{"compound": "In₂CrSe₄", "space_group": "Imma, no. 74", "system": "neutral In on the Se site (next to 2 Cr and 2 In), vs. pure elements, 28 atoms/cell", "method": "HSE", "remark": "doubtful: it includes the strain energy of another functional's geometry", "formation energy [eV]": 2.0}